{"compound": "ScAl7N8", "space_group": "Cm", "system": "As on N's site, an ordered alloy, on the 2a site with 4 Al neighbours at a mean 1.94 Å", "method": "r2SCAN with HSE06 band edges", "remark": "an unsure finite-size correction; may be too deep; the carriers may be the host's own; a charge may not be stable; the host's gap may be too narrow", "(6+/2+) transition level above the valence band [eV]": 0.49, "(6+/2+) transition level below the conduction band [eV]": 4.86}
{"compound": "α-quartz SiO₂", "space_group": "P3₂21", "system": "Pb on the Si site, in its lowest form at each charge", "method": "DFT-HSE06", "remark": "a doubtful state; not checked against measurements", "(1-/2-) double acceptor level above the valence band [eV]": 4.94, "linear pressure coefficient of ε(-1/-2) − E_VBM [meV/GPa]": -5, "pressure coefficient of the depth of the (-1/-2) charge transition level below the conduction band edge [meV/GPa]": 110}
{"compound": "diamond-cubic Ge", "space_group": "Fd3̄m", "system": "Ti at an interstitial site, net spin 2 μB at charge +2 and 3 μB at charge +1", "method": "HISS", "remark": "this method missed its lab check", "(2+/1+) double donor level above the valence band [eV]": 0.33, "(2+/1+) double donor level below the conduction band [eV]": 0.73}
{"compound": "interstitial Cu in low-density vitreous SiO₂", "system": "mean over cells' lowest sites", "method": "DD-PBE0 on r2SCAN geometries", "remark": "not checked against measurements; the glass is a bond-switching model", "(2+/1+) double donor level above the valence band [eV]": 3.36, "(1+/1-) transition level above the valence band [eV]": 7.85}